| Crystal | Symmetry | Functional | Result |
|---|---|---|---|
| tetragonal AgAuHf8Rh2 | I4/mmm, tetragonal | r2SCAN+SOC | calculated E_gap 0.00 eV |
| monoclinic Ag2Br2Cl4Hf | C2/m, monoclinic | HSE06+D3 | theoretical density 4.641 g cm⁻³; average nearest-neighbor distance 2.562 Å; cell parameter a 6.996 Å; unit-cell parameter b 11.57 Å; unit-cell parameter c 6.156 Å; angle between the a and c axes of the conventional cell 92.31 deg |